Computed values

crystal  space group  theory  isochoric specific heat capacity (298 K) [J/(g K)]
AlInCu$_2$S$_4$  I-4, #82  DFT (r2SCAN)  0.448
MgCa$_2$O$_3$  P-3m1, #164  DFT (r2SCAN)  0.800
TaPtAl  F-43m  DFT (r2SCAN)  0.170
Ga$_4$SrO$_7$  Pmn2$_1$, #31  DFT (r2SCAN)  0.471
ordered Mg$_{0.25}$Hg$_{0.75}$S  P-43m, #215  r2SCAN+rVV10  0.244
ordered CdTe$_{0.25}$Se$_{0.75}$  R3m, #160  r2SCAN+rVV10  0.237
PdFeZr$_2$Sb$_2$  I-42d, #122  DFT (r2SCAN)  0.239
Ba3Fe2O5Te  P4/mmm  DFT (r2SCAN)  0.330